DFT results

Crystal & Space group & Case & Functional & Result \\
\hline
Ni2PdIn & P4/mmm & - & SCAN & density of states within about 0.2 eV of the Fermi energy 0.644 states/eV per atom; spin polarization near the Fermi level -63.85 %; maximum atom-resolved spin moment 0.470 μB \\
BaAuSn & P63/mmc & +1.5% biaxial strain in the (11-20) plane, other dimensions held & hybrid DFT (HSE06) & density of states within about 0.2 eV of the Fermi energy 0.825 states/eV per atom; energy relative to the unstrained structure 3.745 meV/atom; average of the two in-plane principal stresses (tension taken as positive) 1.207 GPa \\
TaV$_3$In$_2$C$_2$ & P3m1, No. 156 & - & MS0 & density of states within about 0.2 eV of the Fermi energy 0.619 states/eV per atom \\
InGeTe$_2$ & R$\bar{3}$m, No. 166 & under uniaxial strain of -0.5% in the [1$\bar{1}$00] direction & DFT (PBEsol) & density of states within about 0.2 eV of the Fermi energy 0.410 states/eV per atom; mean magnitude of the group velocity on the Fermi surface 7.508 10⁵ m/s; energy relative to the unstrained structure 0.088 meV/atom; applied uniaxial stress (σ > 0 for tension) -0.228 GPa \\
Ca$_2$PtGaO$_6$ & R$\bar{3}$, No. 148 & under 16 GPa pressure & DFT (PBEsol) & density of states within about 0.2 eV of the Fermi energy 0.472 states/eV per atom \\
MgLuAu$_2$Zn$_2$ & P$\bar{3}$m1, No. 164 & - & vdW-DF-C09 & density of states within about 0.2 eV of the Fermi energy 0.409 states/eV per atom \\
CdPt2In & Pmm2 & - & SCAN & density of states within about 0.2 eV of the Fermi energy 0.255 states/eV per atom; mean magnitude of the group velocity on the Fermi surface 11.53 10⁵ m/s \\
B2 NiMn & - & uniaxial [001] strain of +4.5%, laterally clamped & LAK & density of states within about 0.2 eV of the Fermi energy 0.378 states/eV per atom; mean magnitude of the group velocity on the Fermi surface 5.077 10⁵ m/s; spin polarization near the Fermi level -18.12 %; maximum atom-resolved spin moment 3.967 μB; energy relative to the unstrained structure 15.70 meV/atom; applied uniaxial stress (σ > 0 for tension) 8.031 GPa \\
WGa$_3$ & Pmm2, No. 25 & - & DFT (r2SCAN) & density of states within about 0.2 eV of the Fermi energy 0.334 states/eV per atom; mean magnitude of the group velocity on the Fermi surface 5.655 10⁵ m/s; Drude plasma energy ħω_p averaged over directions 4.828 eV; ρ$_{0λ}$ averaged over transport directions 14.68 10⁻¹⁶ Ω m² \\
Ta$_2$VNi & P4/mmm, No. 123 & - & DFT (PBEsol) & density of states within about 0.2 eV of the Fermi energy 1.050 states/eV per atom; mean magnitude of the group velocity on the Fermi surface 3.237 10⁵ m/s; modulus of rigidity (Hill average) 60.09 GPa; Hill-averaged Young's modulus 165.0 GPa; C$_{11}$ 289.0 GPa; C$_{12}$ 205.3 GPa \\
HfW$_2$C$_2$ & R$\bar{3}$m, No. 166 & - & LAK & density of states within about 0.2 eV of the Fermi energy 0.402 states/eV per atom \\
Ta$_4$Cr & I4/m, No. 87 & - & DFT (PBEsol) & density of states within about 0.2 eV of the Fermi energy 1.121 states/eV per atom \\